Calculated properties

Q: What does GGA-PBE give for the (001) surface plane of baddeleyite (zirconium(IV) oxide) (10.6 Å thin film)?
A: The ionization energy is 7.11 eV.

Task: estimate the vdW-DF-cx result for an atomically thin sheet of HfSn$_{2}$S$_{5}$Se (Cm) (N = 2 layers) (remark: doubtful).
Answer: ionization energy 6.45 eV

Q: What does HSE06@PBE give for cadmium metaarsenate (11$\bar{2}$0) (P$\bar{3}$1m) (9.8 Å thin film)?
A: The ionization energy is 8.90 eV.

Q: What does PBE+D3(BJ) give for In$_{2}$AlAs$_{3}$ (11$\bar{2}$0) (P3m1) (8.5 Å thin film)?
A: The ionization energy is 4.97 eV.

Task: estimate the vdW-DF-C09 result for an atomically thin sheet of MnReS$_{4}$ (P$\bar{1}$) (1 layer thick).
Answer: ionization energy 5.94 eV

Task: estimate the r²SCAN+rVV10 result for an atomically thin sheet of ordered HfSe$_{1.5}$S$_{0.5}$ (Cm) (N = 3 layers) (remark: doubtful).
Answer: ionization energy 5.85 eV

Q: What does GGA-PBE give for the (010) surface of brookite TiO2 (Pbca) (9.3 Å film)?
A: The ionization energy is 7.90 eV.
In the lab, TiO2 (anatase, I41/amd) shows an ionisation energy of 7.3 eV (valence band maximum relative to vacuum).

Q: What does HSE06@PBE give for the (010) surface of In2GaP3 (Imm2) (12.1 Å film)?
A: The ionization energy is 5.49 eV.

Q: What does GGA-PBE give for PbSnSeTe (11$\bar{2}$0) (R3m) (6.7 Å thin film)?
A: The ionization energy is 4.48 eV.

Q: What does r²SCAN+rVV10 give for an atomically thin sheet of titanium disulphide (P$\bar{3}$m1) (1 layer thick)?
A: The ionization energy is 5.90 eV.

Q: What does LDA give for the (010) surface of SrSnS3 (Pnma) (5.8 Å film)?
A: The ionization energy is 6.29 eV.

Q: What does PBE+D4 give for In$_{2}$CTe (11$\bar{2}$0) (R3m) (4.0 Å thin film)?
A: The ionization energy is 5.00 eV.